First-principles data

At the r2SCAN linear response level, Cu2LiO9Sr6 (space group Immm) shows a Curie-Weiss temperature by linear response of 185 K.